First-principles data

formula  space group  system  functional  remark  result
Zn2HgCdMg2Te6  No. 3  -1.2% biaxial strain in the (001) plane  HSE06  -  V/N 28.7 Å3/atom
WCo  No. 221  -  EAM (force field)  not the ground state; without LO-TO splitting  highest optical phonon frequency at Γ 240 cm-1
Hg2Ag2P2Se5S3  No. 1  -  PBEsol  -  V/N 23.0 Å3/atom
TiHfBS  No. 164  -  PBEsol  -  formation energy from the elements -1.20 eV/atom
InSc2F7  No. 65  -  PBEsol  -  average high-frequency dielectric constant 3.009; long-wavelength refractive index n∞ averaged over polarisation directions 1.735
HRhS2  No. 31  -  rVV10  without LO-TO splitting  highest optical phonon frequency at Γ 2495 cm-1
Al5AgNi4  No. 123  -  r2SCAN+rVV10  -  formation energy from the elements -0.54 eV/atom
ScLuB2O6  No. 148  -  LDA  -  V/N 10.2 Å3/atom
Cu2Mg2Ca3As4  No. 164  -  PBEsol  doubtful: the gap is so narrow that the bands may be inverted  conduction-band effective mass 0.39 mₑ
GaSn2CuO4  No. 12  +2% uniaxial strain along [001]  r²SCAN  -  V/N 14.3 Å3/atom
Ni2SrK2S4  No. 12  -  HSE06  doubtful: it includes the strain energy of another functional's geometry  formation energy from the elements -1.13 eV/atom
Zn3CdSe3Te  No. 156  -0.75% uniaxial strain along [11-20]  SevenNet-0 (machine-learned potential)  without LO-TO splitting  highest optical phonon frequency at Γ 204 cm-1
Ag2Na2Br3I  No. 123  -  PBE0  -  θD^el 165.7 K
Ti3Te2  No. 139  on the lattice of Hf3Te2  r2SCAN+D3(BJ)  without LO-TO splitting  highest optical phonon frequency at Γ 302 cm-1
PtMnZr  No. 129  -  MS1  not the ground state  density of states within about 0.2 eV of the Fermi energy 0.722 states/eV per atom; spin polarization near EF -42.11 %; highest spin magnetic moment among all atomic sites 4.088 μ_B
HfSn2SiO8  No. 12  -  PBEsol  -  lowest zone-center optical phonon frequency (negative if imaginary) 53.28 cm-1; average high-frequency dielectric constant 4.475; long-wavelength refractive index n∞ averaged over polarisation directions 2.115